Calculated properties

amorphous InGaZnO4 of low density (5.53 g/cm³), Ga atom (bonded to 4 O; to 5 O without the defect; 2.09 Å from the defect) at an O vacancy (charge +2; the missing O was bonded to 3 In and 1 Ga; nearest metals Ga at 2.1 Å, In at 2.4 Å, In at 2.4 Å, In at 2.6 Å and In at 3.1 Å) by HSE06 on r2SCAN geometries (remark: such values missed their lab check; a learned potential made the glass) -> ⁷¹Ga QCC (C_Q) 14.9 MHz